DFT results

With r2SCAN meta-GGA, we obtain for Na migration by the vacancy mechanism in Mo (space group Im-3m) (on Mo's site, paired with a vacancy of Mo) a QTAIM (Bader) net atomic charge of Na at the saddle point of 0.71 e, a m_Na at the TS of 0.0 μB, a relaxation volume at the saddle point of -3.8 Å^3 and a nearest sodium-molybdenum distance at the transition state of 2.74 Å.